Relaxed structures from a DFT study of the reaction CH4* → CH3* + H* on Si-terminated IrSi(011) (axes b < a < c) precovered with 10.2 F per nm²

They can include metastable forms and reference structures, such as a clean host or a free molecule. Learned potentials proposed many of the starting structures, and made any amorphous part.

A slab (F16Ir48Si48), relaxed in rev-vdW-DF2 with the first 48 atoms held:
112
Lattice="13.176 0 0 -5.5698 11.9409 0 0 0 25" pbc="T T F"
Si 6.923 2.416 6
Si -0.296 2.818 6
Si 2.237 5.401 6
Si 8.194 5.803 6
Si -2.449 8.386 6
Si 3.507 8.788 6
Si 6.04 11.371 6
Si -1.179 11.774 6
Ir 0.398 0.6 6.788
Ir 4.62 2.107 6.788
Ir 8.888 3.585 6.788
Ir -0.066 5.092 6.788
Ir 4.201 6.571 6.788
Ir 8.423 8.078 6.788
Ir -0.485 9.556 6.788
Ir 3.737 11.063 6.788
Ir 6.696 0.194 7.05
Ir 10.963 1.672 7.05
Ir 2.009 3.179 7.05
Ir 6.277 4.657 7.05
Ir -2.677 6.164 7.05
Ir 1.59 7.643 7.05
Ir 5.812 9.15 7.05
Ir -3.096 10.628 7.05
Si 2.703 0.961 7.837
Si 8.66 1.364 7.837
Si 11.193 3.947 7.837
Si 3.973 4.349 7.837
Si 6.506 6.932 7.837
Si -0.713 7.334 7.837
Si 1.82 9.917 7.837
Si 7.777 10.319 7.837
Si 12.434 0.724 8.916
Si 5.215 1.126 8.916
Si 7.747 3.709 8.916
Si 0.528 4.111 8.916
Si 3.061 6.694 8.916
Si 9.018 7.096 8.916
Si -1.625 9.68 8.916
Si 4.331 10.082 8.916
Ir 10.131 0.415 9.704
Ir 1.222 1.894 9.704
Ir 5.444 3.401 9.704
Ir 9.712 4.879 9.704
Ir 0.758 6.386 9.704
Ir 5.025 7.864 9.704
Ir -3.929 9.371 9.704
Ir 0.339 10.849 9.704
Ir 2.798 4.458 9.878
Ir 2.436 8.921 9.884
Ir 6.628 10.473 9.914
Ir -2.273 11.891 9.854
Ir 7.484 1.481 9.964
Ir -1.38 2.988 9.984
Ir 7.11 5.97 9.951
Ir -1.843 7.502 9.958
Si 3.503 2.223 10.65
Si -1.181 5.304 10.671
Si 4.784 5.616 10.667
Si 7.326 8.286 10.71
Si 0.137 8.65 10.704
Si 2.626 11.236 10.684
Si 9.502 2.613 10.759
Si -4.531 11.62 10.76
Si -0.01 2.003 11.792
Si 8.424 4.916 11.787
Si 1.272 5.36 11.894
Si 3.854 8.003 11.894
Si -3.284 8.24 11.902
Si 5.335 11.381 11.888
Si 6.159 2.215 12.001
Ir 0.665 11.629 12.283
Ir 2.084 3.142 12.445
Ir -2.758 5.959 12.379
Ir 1.556 7.708 12.392
Ir 5.825 9.055 12.409
Ir 6.087 4.639 12.45
Ir 10.793 1.662 12.577
Ir -0.653 4.164 12.579
Ir 3.571 5.74 12.646
Ir 7.831 7.08 12.617
Ir -3.292 10.435 12.619
Ir 4.116 1.352 12.713
Ir 3.26 10.287 12.656
Ir 8.389 2.858 12.776
Ir -0.968 8.761 12.828
Ir 7.604 11.884 12.813
Si 4.212 3.562 13.639
Si 5.562 6.851 13.576
Si -1.271 11.023 13.614
Si 1.167 9.733 13.692
Si 9.452 0.257 14.001
Si 1.227 1.627 14.098
Si 9.674 4.449 14.117
F -0.349 5.494 14.421
Si -0.636 7.139 14.534
Si -4.24 9.804 14.644
F 8.155 1.004 14.669
F 8.448 8.226 14.666
F 7.534 10.539 15.028
F 0.174 2.356 15.076
F 10.741 3.745 15.097
F 2.234 0.953 15.16
F 4.318 3.577 15.236
F 8.65 5.131 15.155
F 5.502 6.974 15.172
F -1.115 11.233 15.194
F 1.318 9.937 15.267
F 4.702 11.709 15.288
F -1.965 7.176 15.428
F 0.543 7.451 15.566
F -3.378 9.897 15.969
